DFT results

HSE06 gives LiSnPbCl₅ (P1, No. 1) (remark: doubtful: it includes the strain energy of another functional's geometry) an energy of mixing from LiSn2Cl5 and LiPb2Cl5 in the P1 structure of -2.207 meV/atom.

HSE06 gives the point defect Bi_Y (next to 1 C, 2 P and 3 S) in Y₈CP₃S₄ (R3̄m, No. 166) (1 in 16) a density of states within about 0.4 eV of the Fermi level of 0.240 states/eV per atom.

PET-OMat-S (machine-learned potential) gives Ti₄C₂AsP (P6̄m2, No. 187) an elastic constant C44 of 156.0 GPa, a Poisson's ratio (Hill average) of 0.234, a longitudinal speed of sound in a polycrystal of 7.891 km/s, a transverse speed of sound in a polycrystal of 4.649 km/s and an elastic Debye temperature of 652.6 K.

PBEsol predicts that Au substituting for Pd (8-fold site) in BaPd5 (P6/mmm) (1 in 30) has a density of states within about 0.4 eV of the Fermi level of 0.847 states/eV per atom.